We ran r²SCAN on CsSb3O8 (C2/c, No. 15) and found that its magnetization M is 0.0 μ_B/atom.

We ran r²SCAN on LuAgGe (P-62m) and found that its magnetization M is 0.0 μ_B/atom.

When monoclinic ZrO2 (P21/c) is calculated with r²SCAN, the magnetization M is 0.0 μ_B/atom.

When Y2ZnO4 (Fd-3m) is calculated with r²SCAN, the magnetization M is 0.0 μ_B/atom.

When Al2VO5 (C2/c, No. 15) is calculated with r²SCAN, the magnetization M is 0.0 μ_B/atom.

We ran r²SCAN on CuC32N8F16 (P-1, No. 2) (remark: the magnetic order is undecided) and found that its magnetization M is 0.0 μ_B/atom.

When RaAu2Bi4 (P42/mnm, No. 136) is calculated with r2SCAN+rVV10, the magnetization M is 0.0 μ_B/atom.

We ran r2SCAN+rVV10 on Ca2Au3Pb2 (R-3m, No. 166) and found that its magnetization M is 0.0 μ_B/atom.